Simulation summary

transition-state theory on optB88-vdW//r2SCAN+rVV10 run on clean (100)-oriented TiN surface, reaction MoO2Cl2 → MoO2Cl2* (between the inhibitors) at a full inhibitor layer of acetylacetone (enol) (bound by Hacac → C5H7O2* + ½ H2; 3.4 per nm²), less one molecule per cell,, 1.78 nm² supercell, gas pressure 10 Pa (remark: not checked against measurements; from a constrained structure, not a true saddle; the top may be a constrained point on the way into the layer; with estimated vibrations) finished: log10 of the backward rate constant (s⁻¹) at 400 °C = -8.9, decadic logarithm of the reaction probability per incident molecule at 400 °C = 0.0
transition-state theory on r2SCAN+rVV10 run on wurtzite CoO(0001) with 5.7 bridging OH per nm² (a model of cobalt's native oxide), reaction [C5H7O2]* + HfCl4 → Cl* + [C5H7O2]HfCl3* at a full inhibitor layer of acetylacetone (enol) (bound by Hacac + OH* → C5H7O2* + H2O; 2.8 per nm²), 1.40 nm² cell, gas at 10 Pa (remark: not checked against measurements; from a constrained structure, not a true saddle; other bonds change too; with estimated vibrations) finished: log10 of the backward rate constant (s⁻¹) at 250 °C = 2.8
transition-state theory on rev-vdW-DF2//r2SCAN+rVV10 run on molybdenum (110) surface with an ordered (2×1) oxygen adlayer in three-fold hollows at half-monolayer coverage, reaction Ru(dmbd)(CO)3 → Ru(dmbd)(CO)2* + CO* (Ru(dmbd)(CO)3 = tricarbonyl(2,3-dimethylbutadiene)ruthenium), 1.12 nm² supercell, gas pressure 10 Pa (remark: this method missed its lab check on sticking probabilities; the product is barely a minimum) finished: log10 of the backward rate constant (s⁻¹) at 250 °C = 12.4
transition-state theory on HSE06-D3(BJ)//r2SCAN+rVV10 run on NH₂/NH-terminated amorphous Si₃N₄ (4.3 NH₂/nm², 4.3 NH/nm²), reaction N-H* + Hf(OiPr)4 → N-Hf(OiPr)3* + iPrOH (Hf(OiPr)4 = tetraisopropoxohafnium) at a full inhibitor layer of acetic acid (bound by AcOH + NH2* → C2H3O2* + NH3; 4.3 per nm²), less one molecule per cell,, 1.16 nm² supercell, gas pressure 10 Pa (remark: not checked against measurements; its edge-sharing tetrahedra may be unusually reactive; one patch of a glass that a learned potential made; the slab has a lower form; with estimated vibrations) finished: log10 of the backward rate constant (s⁻¹) at 250 °C = 9.5, decadic logarithm of the reaction probability per incident molecule at 250 °C = -9.7
transition-state theory on optB88-vdW//r2SCAN+rVV10 run on bare W(110), reaction [C4H9O3P]H* + HfCp2Me2 → [C4H9O3P]Hf(C5H5)2Me* + CH4 (HfCp2Me2 = bis(cyclopentadienyl)dimethylhafnium) at a full inhibitor layer of butylphosphonic acid (bound by BuPO3H2 → PC4H10O3* + ½ H2; 5.4 per nm²), less one molecule per cell,, 1.48 nm² cell, gas at 10 Pa (remark: not checked against measurements; the reference layer relaxed to a lower form; with estimated vibrations) finished: log10 of the backward rate constant (s⁻¹) at 250 °C = 9.5, decadic logarithm of the reaction probability per incident molecule at 250 °C = -17.9
transition-state theory on optB88-vdW//r2SCAN+rVV10 run on bare Ru(0001), reaction C5HF6O2* + H2O → Hhfac + OH* at a full inhibitor layer of hexafluoroacetylacetone (enol) (bound by Hhfac → C5HO2F6* + ½ H2; 2.5 per nm²), 1.57 nm² cell, gas at 10 Pa (remark: r2SCAN+rVV10 missed its lab check on layers' densities and losses) finished: log10 of the backward rate constant (s⁻¹) at 250 °C = 12.6, EA (Arrhenius) for volatile product desorption at 250 °C = 1.08 eV, log10 of the rate coefficient for desorption of the gaseous product in s⁻¹ at 250 °C = 10.4, decadic logarithm of the reaction probability per incident molecule at 250 °C = -7.4
transition-state theory on r2SCAN+rVV10 run on native-oxide model for ruthenium consisting of a disordered RuO₂ layer on Ru(0001) with 3.8 OH per square nanometre, reaction O-H* + RuO4 → O-RuO3(OH)*, 1.57 nm² supercell, gas pressure 10 Pa (remark: this method missed its lab check on sticking probabilities; its electronic state is in doubt; one patch of a glass that a learned potential made; other bonds change too) finished: log10 of the backward rate constant (s⁻¹) at 250 °C = 2.5
transition-state theory on optB88-vdW//r2SCAN+rVV10 run on bare TiSi₂ (C54) (001), reaction MoCl5 → MoCl4* + Cl* at a full inhibitor layer of aniline (bound by aniline → C6H6N* + H*; 4.5 per nm²), less one molecule per cell,, 1.57 nm² supercell, gas pressure 10 Pa (remark: not checked against measurements; from a constrained structure, not a true saddle; its electronic state is in doubt; the inhibitors move aside, over an unknown barrier; the slab has a lower form; with estimated vibrations) finished: log10 of the backward rate constant (s⁻¹) at 400 °C = 10.4
transition-state theory on rev-vdW-DF2//r2SCAN+rVV10 run on Cu(111) (clean surface), reaction [C5H7O2]* + Zr(NMe2)4 → NMe2* + [C5H7O2]Zr(NMe2)3* (Zr(NMe2)4 = tetrakis(dimethylamido)zirconium) at a full inhibitor layer of acetylacetone (enol) (bound by Hacac → C5H7O2* + ½ H2; 2.7 per nm²), less one molecule per cell,, 1.48 nm² supercell, gas pressure 10 Pa (remark: not checked against measurements; a product has no bond to the surface, and might desorb; from a constrained structure, not a true saddle; with estimated vibrations) finished: log10 of the backward rate constant (s⁻¹) at 250 °C = 5.6
transition-state theory on ωB97M-V//r2SCAN+rVV10 run on SiO₂ (amorphous, dried, strained exposed Si, 1.4 free OH/nm²), reaction B2H6 → B2H5* + H* (in which further bonds part too, opening one of the surface's Si-O bonds), 1.45 nm² supercell, gas pressure 10 Pa (remark: r2SCAN+rVV10 missed its lab check on sticking probabilities; one patch of a glass that a learned potential made; other bonds change too; the slab has a lower form) finished: log10 of the backward rate constant (s⁻¹) at 250 °C = -4.4
transition-state theory on HSE06-D3(BJ)//r2SCAN+rVV10 run on a-HfO₂ with a surface OH coverage of 6.7 per nm², reaction [C2H5O]* + HfI4 → I* + [C2H5O]HfI3 at a full inhibitor layer of ethanol (bound by EtOH + OH* → C2H5O* + H2O; 5.9 per nm²), 1.19 nm² supercell, gas pressure 10 Pa (remark: not checked against measurements; from a constrained structure, not a true saddle; in the adsorbed product the ligand only bridges to the surface; one patch of a glass that a learned potential made; the products lie above the transition state; with estimated vibrations) finished: log10 of the backward rate constant (s⁻¹) at 250 °C = 10.5
transition-state theory on r2SCAN+rVV10 run on Co(0001) (clean surface), reaction [C2H5O]* + HfCl4 → Cl* + [C2H5O]HfCl3 at a full inhibitor layer of ethanol (bound by EtOH → C2H5O* + ½ H2; 5.4 per nm²), less one molecule per cell,, 1.47 nm² supercell, gas pressure 10 Pa (remark: not checked against measurements; from a constrained structure, not a true saddle; other bonds change too; the reference layer relaxed to a lower form; the top may be a constrained point on the way into the layer; with estimated vibrations) finished: log10 of the backward rate constant (s⁻¹) at 250 °C = -4.0